Computed values

zinc-blende gallium(III) arsenide, gold-for-gallium substitution, net magnetization 1 μB (q = -1), 0 μB (q = -2) by r²SCAN + one-dimensional multiphonon theory with HSE06 coupling (remark: from an extrapolated curve; other routes probably dominate; such values missed their lab check badly, and real capture can be far faster) → direct multiphonon capture cross-section at 300 K (hole capture at charge -2) 9.6e-22 cm²
4H-silicon carbide in P6_3mc, complex formed by an aluminum-for-silicon substitution and an aluminum-for-silicon substitution, h-site Si next to h-site Si, N↑ − N↓ equivalent to 1 μB with defect charge -1 and 0 μB with defect charge -2 by r²SCAN + one-dimensional multiphonon theory with HSE06 coupling (remark: the pair isn't bound at some charges; from an extrapolated curve; near or past the s-wave limit, so it only shows fast capture; such values missed their lab check badly, and real capture can be far faster) → direct multiphonon capture cross-section at 300 K (hole capture at charge -2) 3.7e-14 cm²
alpha-aluminum oxide, complex formed by a zinc-for-aluminum substitution and interstitial hydrogen, net magnetization 2 μB (q = +2), 1 μB (q = +1) by HISS + one-dimensional multiphonon theory with HSE06 coupling (remark: it has rearranged away from the named sites; one vibration describes it poorly; such values missed their lab check badly, and real capture can be far faster) → direct multiphonon capture cross-section at 300 K (hole capture at charge +1) 7.4e-20 cm²
m-hafnia, complex formed by an yttrium-for-hafnium substitution and interstitial hydrogen, μ_tot(q = -1) = 1 μB, μ_tot(q = -2) = 0 μB, q = -2 in a metastable atomic configuration by DD-r²SCAN + one-dimensional multiphonon theory with HSE06 coupling (remark: one charge is never the lowest (negative U); a lower electronic state was found; the pair isn't bound at some charges; such values missed their lab check badly, and real capture can be far faster) → direct multiphonon capture cross-section at 300 K (electron capture at charge -1) 6e-17 cm²